Calculated properties

Cs$_{2}$LiCoF$_{6}$ (space group P$\bar{3}$m1) by r2SCAN+rVV10 -> net moment 0.00 μB/atom
lithium beryllium phosphate (space group Pc) by HSE06 hybrid DFT -> volume 9.9 Å³/atom
Fe$_{7}$Pt (space group Im$\bar{3}$m) by r2SCAN meta-GGA -> net moment 2.47 μB/atom
TlSbSe$_{2}$ (space group Amm2) by r2SCAN+rVV10 -> theoretical band gap 0.38 eV; vs lab value: TlSbSe2 (monoclinic, P21): band gap 0.82 eV (single crystal)